Calculated properties

SrScCu10 (space group Pmmm) / DFT-r2SCAN / number of 3d electrons per scandium atom in filled states 1.8 / occupied Sc 3d band centre relative to E_F -2.34 eV / number of 3d electrons per copper atom in filled states 9.8 / occupied Cu 3d band centre relative to E_F -3.15 eV
CsAgPbF6 (space group P312) / DFT-r2SCAN / formation enthalpy -2.16 eV per atom
Ti6CuGa2 (space group P-62m) / DFT-r2SCAN / closest Ti–Cu contact distance 2.50 Å / closest Ti–Ga contact distance 2.71 Å
Sr2ZnIn8 (space group P4/mmm) / DFT-r2SCAN / ε_1 at 633 nm -22 / imaginary part of the dielectric function at 633 nm 16